We ran TASK on Hg_Bi (site 2 of 2) in calcium bismuth hafnium oxide (CaBi2HfO6) [R3, No. 146] (1 of 6 replaced) and found that its total magnetization of the cell is 1 μB and its max. atomic spin moment m_s is 0.198 μB.

We ran DFT-LDA on TiCo6Al5 intermetallic [Cmmm, No. 65] (remark: doubtful: it includes the strain energy of another functional's geometry) and found that its ΔH_f is -0.62 eV/atom.

We ran DFT-LDA on a (001)-oriented film of calcium peroxide (CaO2) (≈14 Å thick, Ca → Mg substitution at the outermost Ca sites) and found that its ionization energy is 5.30 eV.

We ran DFT (PBEsol) on the (001) surface of chromium nickel phosphide (CrNiP) [Pnma, No. 62] (6.7 Å thick film) (remark: not the ground state) and found that its work function Φ is 4.43 eV.